Simulation summary

compound	symmetry	system	method	remark	result
Ho$_2$Ni$_2$Al(011) surface	Immm	spin polarization neglected	r2SCAN meta-GGA	-	work function φ 2.97 eV
Ta$_4$Nb$_4$Re	C2/m	-	r2SCAN meta-GGA	-	formation enthalpy -0.14 eV atom⁻¹
pyrite-type tin(IV) oxide	Pa$\bar{3}$	-	r2SCAN+rVV10	-	magnetization M 0.00 μB per atom
behoite (beryllium dihydroxide)	-	-	r2SCAN meta-GGA	-	magnetization M 0.00 μB per atom
In3S4	Fd-3m	(111) surface	r2SCAN meta-GGA	-	VBM depth below vacuum 5.51 eV
Ga$_3$O$_3$(PO$_4$)	R3m	(11$\bar{2}$0) surface plane	r2SCAN meta-GGA	-	surface energy σ 1.96 J m⁻²
Ta$_2$S	C2/m	-	r2SCAN, for the best-conducting or the mean polarisation	above a zero of ε1 at 2.76 eV that is too damped to count	first plasmon energy E$_p$ (best-conducting or mean polarisation) 22.40 eV
B33 ZrPd	-	-	optB86b-vdW	-	volume 18.8 Å³ per atom